Computed values

Crystal; Space group; Functional; Computed band gap E_g [eV]
RbZn4SbAs2; P4/mmm, #123; HSE06; 0.36